DFT results

- Sc2Ti4Cu3N3 [C2/c]: r2SCAN Sc 3d orbital occupancy per atom 1.7, DOS-weighted average of E − EF over occupied Sc 3d states -2.27 eV, Ti 3d orbital occupancy per atom 2.7, DOS-weighted average of E − EF over occupied Ti 3d states -2.46 eV, Cu 3d orbital occupancy per atom 9.7, DOS-weighted average of E − EF over occupied Cu 3d states -3.16 eV
- CoMg8Sn2 [#12]: r2SCAN Co 3d orbital occupancy per atom 8.1, DOS-weighted average of E − EF over occupied Co 3d states -1.93 eV, Sn 5s orbital occupancy per atom 1.8, DOS-weighted average of E − EF over occupied Sn 5s states -7.66 eV, Sn 5p orbital occupancy per atom 4.4, DOS-weighted average of E − EF over occupied Sn 5p states -2.79 eV
- AuPtY2 [#26]: r2SCAN Y 4d orbital occupancy per atom 2.0, DOS-weighted average of E − EF over occupied Y 4d states -2.57 eV, Pt 5d orbital occupancy per atom 9.0, DOS-weighted average of E − EF over occupied Pt 5d states -3.34 eV, Au 5d orbital occupancy per atom 9.5, DOS-weighted average of E − EF over occupied Au 5d states -5.40 eV
- Cs2N2Te7Y6 [#12]: r2SCAN+rVV10 Cs 5p orbital occupancy per atom 6.0, Cs 5p-band center vs. VBM (occupied states) -8.79 eV, Y 4d orbital occupancy per atom 1.7, Y 4d-band center vs. VBM (occupied states) -2.47 eV, N 2p orbital occupancy per atom 4.1, N 2p-band center vs. VBM (occupied states) -2.20 eV